Simulation summary

When the gas-phase dissociative electron attachment e⁻ + MoCpH2 → MoCpH + H⁻ is calculated with PBE0-D3(BJ)//ωB97X-D3(BJ) (remark: not checked against measurements; a ground state's spin is unsure), the thermochemical threshold energy at 0 K is 2.13 eV.
We ran optB88-vdW//rev-vdW-DF2 on dissociation of adsorbed TaI$_{3}$ into TaI$_{2}$* and I* on Al-terminated Al$_{3}$Ta(110) (remark: the same calculation in rev-vdW-DF2 missed its lab check) and found that its activation barrier from the adsorbed reactant is 0.36 eV.
We ran PBEsol on r2SCAN geometries on As on Re's site at the I2 stacking fault on (0001) in Re in P63/mmc (remark: not checked against measurements; the reference site may not be converged) and found that its segregation energy (on the site nearest the fault plane, negative if bound) is 0.280 eV and its segregation energy (on the lowest site near the fault, negative if bound) is -0.016 eV.
When a C atom (bonded to 3 F and C) of intact adsorbed CF3COOH on clean Ru(0001) (adsorbed at an areal density of 0.99/nm²) is calculated with r2SCAN+rVV10, the shortest bond length C-F is 1.34 Å, the longest bond length C-F is 1.35 Å, the bond length C-C is 1.53 Å and the height above the adsorbate-free surface's top heavy atom is 3.1 Å.
We ran r2SCAN + T-matrix and Boltzmann transport on a Pb$_{Al}$ center in aluminium nitride (AlN) (charge state +1, free-carrier scattering neglected, defect concentration 1 × 10²⁰ cm⁻³, directionally averaged) (remark: this method missed its lab check on dopants that give free carriers; the defect's scattering is probably a little low) and found that its lattice thermal conductivity at 300 K (with only the defect's force-constant change) is 237 W/(m K).
We ran HSE06 (partly with r2SCAN force constants) + T-matrix and Boltzmann transport on Ta on Si's site in diamond cubic Si in Fd-3m (neutral, 1 unpaired electron, 1e20 defects/cm³) (remark: the same calculation in r2SCAN missed its lab check; leaves out scattering by the defect's spin or reorientation; rough, as its electronic state depends on the k-points) and found that its lattice thermal conductivity at 300 K (with only the defect's mass change) is 63.7 W/(m K) and its lattice thermal conductivity at 300 K (with only the defect's force-constant change) is 80.7 W/(m K).
We ran B3LYP-D4/C-PCM on the transition state in the aqueous oxidation of the Si-Si bond of Si(OH)3-SiH3 (a cluster model of silicon) by Br2 (3 further explicit waters, etchant at 1 mol/L, one-step oxidation; at this point: 2 Si-Br bonds form, Si-Si breaks and Br-Br breaks) and found that its Si-Si distance (bond to the leaving group) is 2.540 Å, its magnitude of the imaginary frequency is 156 cm-1, its Si-Br distance (forming bond) is 3.022 Å and its angle between the forming bond and the bond to the leaving group is 62 degrees.
We ran r2SCAN-D4//ωB97X-D3(BJ) on the gas-phase dissociative ionization e⁻ + SnEtCl3 → SnEtCl2 + Cl⁺ + 2 e⁻ (remark: not checked against measurements) and found that its thermochemical threshold energy at 0 K is 16.68 eV.
When a wurtzite-phase AlN (0001) layer between two grounded C-terminated TaC (111) contacts (thickness 8 cation planes, B1-TaC strained in plane to the ferroelectric, atomically sharp interfaces, monodomain) is calculated with PBEsol on r2SCAN+rVV10 geometries (remark: the same calculation in HSE06 missed its lab check), the electron barrier (interface that the polarization points away from) is 1.26 eV, the electron barrier (interface that the polarization points toward) is 2.83 eV, the hole barrier (interface that the polarization points away from) is 3.00 eV and the hole barrier (interface that the polarization points toward) is 1.44 eV.
When C on Si's site next to Ga on Si's site in α-quartz SiO2 in P3221 (charge -1, C1 symmetry, local vibrational mode: the highest of 5, mainly a stretch of O-C) is calculated with r2SCAN meta-GGA (remark: may lie within the host's longitudinal optical band), the share of the mode's kinetic energy (on the defect's C) is 0.35, the share of the mode's kinetic energy (on an O 1.33 Å from the defect's C) is 0.23 and the angle of the motion from the c axis (for the defect's C) is 40 degrees.
When Zn-Si co-doped h-BN-like AlN (8.33% Zn, 8.33% Si of cation sites), constrained to be planar (pinned to the wurtzite polymorph's (0001) surface mesh, biaxial in-plane strain of -1%, cation disorder from a single Al$_{40}$Zn$_{4}$Si$_{4}$N$_{48}$ SQS) is calculated with r2SCAN+rVV10, the effective coordination number of Al is 3.3, the mean bond length of Al is 1.797 Å, the effective coordination number of Zn is 3.2, the mean bond length of Zn is 1.870 Å, the effective coordination number of Si is 3.3 and the mean bond length of Si is 1.702 Å.
We ran HSE06 on r2SCAN geometries on an O atom (bonded to 1 In, 2 Ga and 1 Zn; 2.93 Å from the defect) at an O vacancy holding one H (charge -1; as H on metal; the missing O was bonded to 3 In; nearest metals In at 1.9 Å, In at 1.9 Å, In at 2.0 Å, Zn at 2.9 Å and Ga at 3.5 Å) in a-InGaZnO$_{4}$ model prepared by cooling at 3 K/ps (remark: such values missed their lab check; a learned potential made the glass; metals trap two of the electrons, and in HSE06 such forms are almost never as stable as charge +1; includes a lasting rearrangement of the glass) and found that its quadrupole coupling C_Q of ¹⁷O is 3.48 MHz.
When the gas-phase reaction e + SnHI$_{3}$ → SnI$_{3}$ + H⁺ + 2e is calculated with ωB97M-V//ωB97X-D3(BJ) (remark: not checked against measurements), the thermochemical threshold energy at 0 K is 16.15 eV.
When a Fe$_{Zr}$ center in monoclinic zirconium(IV) oxide (charge 0, spin 2, about C1 symmetry, nucleus: O with 1 Fe at 2.00 Å and 3 Zr at 2.20 to 2.36 Å, 2.0 Å from the atom with the most spin) is calculated with r2SCAN on HSE06 geometries (remark: the ground state is unsure; in a test radical the isotropic part was over 25% off the all-electron value), the isotropic ¹⁷O hyperfine coupling a is -4.13 MHz and the axial ¹⁷O hyperfine coupling b (A∥ = a + 2b) is 1.62 MHz.
When a C atom (in CH3; bonded to 3 H, and to Ga of the surface) of reacted InMe3 (split into CH3In (on Ga and N), CH3 (on N) and CH3 (on Ga)) on clean GaN(10$\bar{1}$0) surface (adsorbed at an areal density of 1.01/nm²) is calculated with PBEsol ΔSCF on r2SCAN+rVV10 geometries (remark: not checked against measurements; other products may be lower), the core-level C 1s binding-energy shift (relative to C bonded to 3 H and In in gaseous InMe3) is -1.10 eV.
When a Co$_{Hf}$ center in m-hafnium(IV) oxide (charge +1, spin 1, about C1 symmetry, nucleus: Hf with 7 O at 2.03 to 2.24 Å, 3.11 Å from the atom with the most spin) is calculated with PBEsol on HSE06 geometries (remark: hardly checked against measurements for such a metal; a lower, rearranged state exists; the ground state is unsure; another electronic state than HSE06's; the isotropic part lacks core polarization), the isotropic ¹⁷⁷Hf hyperfine coupling a is -2.06 MHz and the axial ¹⁷⁷Hf hyperfine coupling b (A∥ = a + 2b) is 0.09 MHz.
We ran DD-PBE0 on HSE06 geometries on a V$_{Ga}$ center in β-gallium sesquioxide (defect charge 0, S = 1/2, Ga position (4 × O, d$_{avg}$ = 1.84 Å), ~C1 point symmetry) (remark: this charge is never the stable one) and found that its net spin on all the Ga atoms is 0.00 electrons and its net spin on all the O atoms is 1.00 electrons.
We ran PBE0-D3(BJ) on gaseous Fe(guan)2 (guan: N,N'-diisopropyl-2-dimethylamidoguanidinato) and found that its dipole moment is 0.17 D, its HOMO energy is -4.84 eV, its computed HOMO-LUMO gap is 4.59 eV, its zero-point energy is 1520.7 kJ/mol, its standard entropy at 298 K is 845 J/(mol K) and its harmonic wavenumber of the strongest infrared band is 1577 cm-1.
We ran LAK on r2SCAN geometries on an H atom (neighbours Ga at 1.65 Å (which has 4 O), In at 2.13 Å (5 O), In at 2.44 Å (5 O); nearest O at 2.39 and 2.41 Å) at interstitial H (charge -1; as H on metal; nearest metals Ga at 1.7 Å, In at 2.1 Å, In at 2.4 Å, Zn at 2.8 Å and In at 3.0 Å) in amorphous InGaZnO_x (In/Ga/Zn molar ratio 1/2/1) (remark: such values missed their lab check, which had only other elements; a learned potential made the glass; usually not the lowest form at this charge; includes a lasting rearrangement of the glass) and found that its quadrupole coupling C_Q of ²H is 0.042 MHz and its field-gradient asymmetry η is 0.84.
When the V$_{O}$–V$_{Si}$ pair in hafnon (hafnium(IV) silicate) (charge -1, spin 1/2, about C1 symmetry, nucleus: Si with 4 O at 1.62 to 1.63 Å, 3.74 Å from the atom with the most spin) is calculated with HSE06 hybrid DFT (remark: this charge is never the stable one; the isotropic part lacks core polarization), the isotropic ²⁹Si hyperfine coupling a is -25.4 MHz and the axial ²⁹Si hyperfine coupling b (A∥ = a + 2b) is -2.82 MHz.
We ran LDA on r2SCAN geometries on the (10$\bar{1}$2) coherent twin boundary in hexagonal zinc metal (Zn) in P6$_{3}$/mmc (remark: not checked against measurements) and found that its fault energy is 182 mJ/m².
We ran PBEsol ΔSCF on r2SCAN+rVV10 geometries on an F atom (bonded to Al of the surface) of the adsorbed product of the step MoF6 → MoF5* + F* on pristine α-Al$_{2}$O$_{3}$(0001) (adsorbed at an areal density of 0.73/nm²) (remark: not checked against measurements; the product may have lower forms) and found that its core-level F 1s binding-energy shift (relative to F bonded to Mo in gaseous MoF6) is -4.05 eV.
When BHOC(CH$_{3}$)(CHC(CH$_{3}$)(O))* → BOC(CH$_{3}$)(CHC(CH$_{3}$)(O))* + H* on Mo(110) is calculated with rev-vdW-DF2, the B-H distance in the transition state (breaking bond) is 1.80 Å, the magnitude of the transition state's imaginary frequency (rigid slab) is 564 cm-1, the net Bader charge on the adsorbate in the transition state is -1.77 e and the zero-point correction to the forward barrier is -0.10 eV.
We ran DFT (PBEsol) on O atoms dispersed at random in the lattice interstices of cubic wolfram (W) in Im$\bar{3}$m (12.0 for every 100 atomic sites of the perfect crystal) (remark: not fully relaxed) and found that its density of states at the Fermi level is 0.50 states/(eV atom).